Crystal, System, Theory, Remark, Segregation energy from the same defect in bulk CoSi2 (negative if bound) [eV]
diffusion of the Si self-interstitial along the Σ3 (112)[1-10] symmetric tilt grain boundary in fluorite CoSi2, -, GGA-PBEsol, "not checked against measurements; the defect's lowest form includes an antisite, and might come apart", -0.32
diffusion of the Si self-interstitial along the coincidence interface of Si-terminated CoSi2(111) with β-Si3N4(0001), "4:1 supercell match, relative rotation 0°, with the strain (-1.2% and -1.2%) applied to Si3N4", GGA-PBEsol, "the same calculation in r2SCAN missed its lab check; an idealized interface; the defect's lowest form includes an antisite, and might come apart", -0.66